Computed values

crystal, symmetry, system, functional, CBM effective mass [m_0], experiment
AuCl (gold monochloride), -, "sheet, in-plane strain: -1%, biaxial", GGA-PBE, 2.62, -
Ga3AlP4, P3m1, using the Ga3AlAs4 cell parameters, PBEsol+D3, 0.10, -
YAlO3 (yttrium orthoaluminate), Imma, -, LDA, 0.77, -
PbCl2, -, "sheet, on the lattice of PbBr2", optB88-vdW, 0.47, -
Pb2Ge2Se2TeS, Pm, -, optB88-vdW, 0.37, -
PbSnO2, P4mm, +1% uniaxial strain along [001], GLLB-SC, 0.31, -
In2Al3AsSb4, Imm2, -, rSCAN, 0.06, -
Ga4As3P, Cm, (001) in-plane biaxial strain of -2%, PBE+D3+SOC, 0.15, "GaP0.25As0.75 (alloy, F-43m): electron mass = 0.15 m_e (5.7e+18 carriers per cm³, 300 K, n-type, reflectivity and Faraday rotation)"
LuIn3O6, Cm, -, GGA-PBE, 0.22, -
ScGaAl2O6, P-3m1, -, r²SCAN, 0.46, -
CdZn3S4, P3m1, +4.5% shear deformation between [0001] and [11-20], revPBE+D3(BJ), 0.17, -
Cs2NaAlF6, Fm-3m, using the Cs2NaFeF6 cell parameters, AM05, 0.45, -